Formula; System; Functional; Remark; Electron affinity [eV]
MoSSe; nanosheet, -1.5% uniaxial strain in its plane, at right angles to a shortest lattice vector; DFT (PBEsol); doubtful; 4.33
Pb3GeSSe2Te; nanosheet, +1.5% uniaxial strain along a shortest lattice vector, other dimensions held; DFT (PBEsol); doubtful; 3.71
CaI2; nanosheet, on the lattice of PbI2; vdW-DF-cx; -; 2.56
WMoSe3Te; nanosheet; DFT (LDA); doubtful; 4.31
In2PBr; nanosheet, -1.2% biaxial strain in its plane; HSE06@PBE; -; 5.08
HfNBr; nanosheet, +1% biaxial strain in its plane; DFT (PBEsol); -; 4.23
GeBi2Te4; nanosheet; hybrid DFT (HSE06); -; 4.07
ordered Sb2S1.5Se1.5; nanosheet; vdW-DF2; -; 5.52
Hf3S4Se2; nanosheet; PBE0@PBE; -; 4.37
ZrS2; nanosheet; DFT (PBEsol); -; 5.35
HfZrSnS6; nanosheet, -1.2% biaxial strain in its plane; DFT (PBE); -; 5.80
ordered In0.5Ga0.5S; nanosheet; DFT (PBE); doubtful; 4.27